{"compound": "SiO2/4H-SiC(11-20) structure after nitridation", "system": "C atom (bonded to 1 C at 1.67 Å and 3 Si at 1.93 to 1.94 Å; bonded to the added C; 5.1 Å into the 4H-SiC from the interface) at C on Si's site (charge 0; 3.7 Å into the 4H-SiC from the interface) in a stack", "method": "HSE06 hybrid DFT", "remark": "one small model of the interface", "net charge on C from ground-state IAO population analysis [e]": -0.76}